Calculated properties

HgCd₂Te₃ (Imm2) / GGA-PBEsol / formation energy: -0.3 eV per atom
Ta2TiWCo8 (P-4m2) / AM05 (remark: doubtful: the result may owe much to the strain of another method's geometry) / magnetic moment: 0.3 μB per atom
ZrB (Pnma) / DFT-LDA / volume: 13 Å³ per atom
W₄C₃ (R3̄m) / MACE-MPA-0 (machine-learned potential) (remark: without LO-TO splitting) / highest zone-center phonon: 526 cm⁻¹
Ba₂ZnMoO₆ (Fm3̄m) / HSE / density: 6.643 g/cm³ / mean distance to the nearest neighbour: 2.125 Å / lattice constant a: 5.729 Å / lattice constant c: 8.102 Å / mean distance from the Zn site to its 6 nearest neighbours: 2.140 Å; vs expt.: a = 8.103 Å
CsTlIn₂ICl₃ (Pm) / PET-OMat-S (machine-learned potential) (remark: doubtful: it relaxed to a cell whose proportions differ from the given one's by over 8%) / volume: 41 Å³ per atom
MgCdZn4O6 (Cm) / GGA-PBEsol / formation energy: -1.6 eV per atom
Na₂BrI (P4/mmm) / r²SCAN / formation energy: -1.7 eV per atom
SnPt2Se6 (C2/m) / r²SCAN+rVV10 / calculated smallest direct gap: 1.214 eV
BaIr₂In₅ (Immm) / r²SCAN / calculated band gap: 0.0 eV
Al₄NP₂Sb (Amm2) / PET-OMat-S (machine-learned potential) / formation energy: -0.4 eV per atom
Y₂OsPt₃Si₄ (P4̄m2) / r²SCAN / lattice constant a: 4.127 Å / lattice constant c: 9.925 Å / density: 10.47 g/cm³ / mean distance to the nearest neighbour: 2.564 Å / shortest distance from Si to its first shell of neighbours: 2.408 Å / longest distance from Si to its first shell of neighbours: 2.434 Å